Task: estimate the LDA result for the polar Pca2₁ phase of ZrO2 with 3.12 cat.% Ba and 6.25 cat.% Nb (at zero stress, one Zr29Nb2BaO64 SQS realization, spatially uniform switching, roles of polar and spacer layers exchanged) (remark: the same calculation in r2SCAN+rVV10 missed its lab check; real films switch at far lower fields).
Answer: intrinsic coercive field from the path's steepest slope (forward) 9.4 MV/cm and intrinsic coercive field from the path's steepest slope (backward) 9.4 MV/cm

Task: estimate the optB88-vdW//rev-vdW-DF2 result for the reaction Si3H8* + Cl* → SiH3SiH2SiH2* + HCl* on Si-terminated MnP-type RhSi(011) (axes b < a < c) precovered with 7.6 Cl per nm² (1.58 nm² cell) (remark: the same calculation in rev-vdW-DF2 missed its lab check on clean surfaces' barriers; the layer rearranges into a higher form than its reference, and a lower one may exist; it binds differently on the clean surface; the clean surface's value is doubtful).
Answer: energy of the transition state less that on the clean surface, both relative to the gas 1.49 eV

Q: What does rev-vdW-DF2 give for an ordered monolayer of the alkyne C8H6 (R-C≡CH → RCC* + ½ H2, R = phenyl) on adsorbate-free NiAl(110) (molecules packed at 4.33 per nm², 2 to a cell)?
A: The mean number of bonds to the surface is 4.5 per molecule, the mean bond length from the molecule's C to the surface's Ni is 1.99 Å and the mean bond length from the molecule's C to the surface's Al is 2.25 Å.

Q: What does r2SCAN+rVV10 give for a C atom (in C2H5Zn; bonded to 3 H and C) of the adsorbed product of the step N-H* + ZnEt2 → N-ZnEt* + C2H6 on fully NH-covered TiN(111), with NH on the N sites that continue the bulk lattice (adsorbate coverage of 1.08 per nm²) (remark: an idealized termination; the product may have lower forms)?
A: The bond length C-H is 1.10 Å, the bond length C-C is 1.53 Å and the height above the adsorbate-free surface's top heavy atom is 3.4 Å.

Q: What does DD-r2SCAN give for the H_{i}-Hf_{Al} complex in wurtzite aluminium nitride (P63mc) (most favourable atomic arrangement for each defect charge) (remark: not checked against measurements)?
A: The lowest principal value of the elastic dipole (positive if it expands the crystal) (charge -1, Fermi level at the valence band top) is 14.1 eV, the middle principal value of the elastic dipole (positive if it expands the crystal) (charge -1, Fermi level at the valence band top) is 19.7 eV and the highest principal value of the elastic dipole (positive if it expands the crystal) (charge -1, Fermi level at the valence band top) is 21.5 eV.

Q: What does PBEsol on r2SCAN geometries give for an extra Ta atom in fluorosilicate glass (SiOF) with 7% F (defect charge +3, EF at mid-gap, mean over cells (lowest-energy site in each)) (remark: not checked against measurements; the glass is a bond-switching model)?
A: The solution energy (against bulk Ta) is 7.16 eV and the solution energy (against a free Ta atom) is -1.77 eV.

Q: What does r2SCAN on HSE06 geometries give for the Zr_{Si}-P_{Si} complex in α-quartz silicon(IV) oxide (P3221) (charge 0, spin 1/2, about C1 symmetry, nucleus: O with 1 P at 1.58 Å and 1 Zr at 1.99 Å, 1.58 Å from the atom with the most spin) (remark: this charge is never the stable one; in a test radical the isotropic part was over 25% off the all-electron value)?
A: The isotropic ¹⁷O hyperfine coupling a is -11.8 MHz and the axial ¹⁷O hyperfine coupling b (A∥ = a + 2b) is -3.23 MHz.

Task: estimate the HSE06 on r2SCAN geometries result for Mg_Zn at the S core of the 30° Shockley partial dislocation in ZnS (zinc monosulfide) (F-43m) (Burgers vector 1/6⟨112⟩, line along ⟨110⟩, glide plane (111), core structure: glide set, unreconstructed, one defect per 15.2 Å of line) (remark: the same calculation in r2SCAN missed its lab check in Si).
Answer: binding energy to the dislocation (positive if they attract, Fermi level 1.42 eV above the valence band) 0.28 eV and binding energy to the dislocation (positive if they attract, Fermi level 3.14 eV above the valence band) 0.22 eV